First-principles data

low-density non-crystalline InGaZnO4 (mass density 5.24 g/cm³), O atom (bonded to 2 In, 1 Ga and 1 Zn; to 1 In, 1 Ga and 1 Zn without the defect; 3.79 Å from the defect) at an O vacancy (charge +2; the missing O was bonded to 1 In, 1 Ga and 1 Zn; nearest metals Zn at 2.2 Å, Ga at 3.0 Å, Zn at 3.4 Å, In at 3.4 Å and Zn at 3.4 Å) by r2SCAN (remark: not checked against measurements; a learned potential made the glass; the structure isn't a minimum in HSE06; includes a lasting rearrangement of the glass; without the cell's charged background, about 0.2 eV higher per unit of positive charge; with the core hole its sign may differ) -> initial-state O 1s core-level binding energy shift relative to the O average in the defect-free film 0.39 eV, initial-state O 1s core-level binding energy shift relative to the same atom in the defect-free structure 0.47 eV